First-principles data

When KNiO2 in I-42d is calculated with r²SCAN+U, the atomic volume is 14.8 A^3/atom. We ran r²SCAN on CsPt5PbTe2 in Cmmm and found that its atomic volume is 24.4 A^3/atom. When NaB3C2N2 in Pm is calculated with r²SCAN+rVV10, the atomic volume is 11.0 A^3/atom. We ran r²SCAN on HfVO4 in Cmmm and found that its atomic volume is 11.2 A^3/atom. We ran r²SCAN on Zr4C3S in P63/mmc and found that its atomic volume is 14.3 A^3/atom. When Cs2Sc11In6 in R-3m is calculated with r²SCAN+rVV10, the atomic volume is 30.5 A^3/atom. When lithium scandate in P63/mmc is calculated with HSE06, the atomic volume is 12.4 A^3/atom. When NaSr2(SO4)(SeO4)(OH) in P3121 is calculated with r²SCAN, the atomic volume is 13.6 A^3/atom. We ran r²SCAN on Lu6Zr21C26 in R-3m and found that its atomic volume is 13.6 A^3/atom. When Pd2Mo5N3 in P3m1 (nonmagnetic calculation) is calculated with r²SCAN, the atomic volume is 12.2 A^3/atom. We ran PBEsol on CaY4AgAlBi in Fmmm and found that its atomic volume is 26.8 A^3/atom. We ran r²SCAN+rVV10 on Bi4MgS7 in Cm and found that its atomic volume is 24.9 A^3/atom. We ran r²SCAN+rVV10 on ordered Cu3Mg1.2Cd0.8SbO6 in P-1 and found that its atomic volume is 12.4 A^3/atom. We ran r²SCAN on SrLaN3 in C2/m and found that its atomic volume is 17.0 A^3/atom. We ran r²SCAN+rVV10 on MnVW4Se12 in P1 and found that its atomic volume is 20.9 A^3/atom. We ran r²SCAN+rVV10 on Be4Ga4SbAs3Te4 in P2221 and found that its atomic volume is 23.2 A^3/atom. We ran r²SCAN on NdCu3Ni4O12 in Immm and found that its atomic volume is 10.0 A^3/atom. When Cs2TeSe4 in C2/m is calculated with r²SCAN+rVV10, the atomic volume is 35.1 A^3/atom. When KGd2ONI2 in Cmme is calculated with r²SCAN+rVV10, the atomic volume is 25.9 A^3/atom. We ran r²SCAN on ScTiNb2C3N in P4/nmm and found that its atomic volume is 11.0 A^3/atom. When K5GdO4 in Pmmn is calculated with r²SCAN+rVV10, the atomic volume is 21.9 A^3/atom. We ran r²SCAN+D4 on AlTa9Se19 in Cm and found that its atomic volume is 31.2 A^3/atom. When MgZnPN3 in Cc is calculated with HSE06, the atomic volume is 10.6 A^3/atom. We ran r²SCAN+rVV10 on CsLa2AgTe4 in Cmcm and found that its atomic volume is 37.2 A^3/atom. When Na4W5S20 in P1 is calculated with r²SCAN, the atomic volume is 24.6 A^3/atom. We ran r²SCAN+rVV10 on TiWTe4 in P21/m and found that its atomic volume is 27.3 A^3/atom. We ran r²SCAN+U on TiSnO4 in Pmma and found that its atomic volume is 12.6 A^3/atom. When Ni4GaSi7 in P-43m is calculated with LDA, the atomic volume is 12.8 A^3/atom. When Mg6Hf9N16 in C2/m is calculated with HSE06, the atomic volume is 11.6 A^3/atom. We ran r²SCAN+rVV10 on Na3Pr2YO6 in C2/c and found that its atomic volume is 14.8 A^3/atom. When ordered Cd0.25Zn0.75SnN2 in P-4 is calculated with r²SCAN+rVV10, the atomic volume is 13.9 A^3/atom. We ran r²SCAN+rVV10 on Bi17CmSb6Se36 in Pm and found that its atomic volume is 29.2 A^3/atom.